Computed values

Formula	Symmetry	Functional	Remark	Formation energy [eV per atom]
Ti₂TaV₃C₄ (titanium tantalum vanadium carbide)	C2, #5	DFT-PBEsol	doubtful: it relaxed to a cell whose proportions differ from the given one's by over 8%	-0.7
ReS₂Se₂Ta	P3m1, #156	r2SCAN+D3(BJ)	-	-0.7